Simulation summary

La4C4S3O (Cm) by r2SCAN+D3(BJ) (remark: doubtful: it includes the strain energy of another functional's geometry) → E$_f$ -1.55 eV atom⁻¹